Simulation summary

rhombohedral HfZrTaSe6 (hafnium zirconium tantalum selenide) (#146) by MS-B86bl (remark: doubtful: it includes the strain energy of another functional's geometry) → E_mix (ref. Zr2TaSe6 and Hf2TaSe6, both R-3) -0.166 meV/atom